DFT results

Within PBEsol, Zr2SC MAX phase in P63/mmc is found to have an E<sub>f</sub> of -1.49 eV/atom. Within PET-MAD-S 1.6+D3(BJ) (machine-learned potential), Al<sub>3</sub>GaSbPAs<sub>2</sub> in Imm2 (Imm2 ordering, 50% unlike pairs) is found to have an E<sub>f</sub> of -0.45 eV/atom. Within LDA, NbRhCoCu in F-43m is found to have an E<sub>f</sub> of -0.18 eV/atom. BaKAs in P-62m was studied in PET-OMat-S (machine-learned potential), where its E<sub>f</sub> equals -0.72 eV/atom. Within AM05, La2RuTiO6 in P4/mmm (remark: doubtful: it includes the strain energy of another functional's geometry) is found to have an E<sub>f</sub> of -2.61 eV/atom. AlPd<sub>2</sub>Y<sub>3</sub> in P4/mmm was studied in SG4, where its E<sub>f</sub> equals -0.69 eV/atom. C<sub>6</sub>H<sub>4</sub>BClF<sub>3</sub>NO<sub>2</sub> in C2/c was studied in MS-B86bl (remark: doubtful: it includes the strain energy of another functional's geometry), where its E<sub>f</sub> equals -0.68 eV/atom. Within PET-OMAD-S (machine-learned potential), ThSi2-type BaGe<sub>2</sub> is found to have an E<sub>f</sub> of -0.54 eV/atom. Within HSE06, SnGa4O7 in Pc (remark: doubtful: it includes the strain energy of another functional's geometry) is found to have an E<sub>f</sub> of -1.73 eV/atom. SnPd<sub>3</sub> in P6<sub>3</sub>/mmc was studied in MACE-MPA-0 (machine-learned potential), where its E<sub>f</sub> equals -0.48 eV/atom. Within r²SCAN+rVV10, ReWNb<sub>2</sub>Se<sub>8</sub> in Pmm2 is found to have an E<sub>f</sub> of -0.70 eV/atom. NbCs<sub>2</sub>Br<sub>2</sub>I<sub>4</sub> in I4/mmm was studied in SevenNet-0 (machine-learned potential), where its E<sub>f</sub> equals -1.27 eV/atom.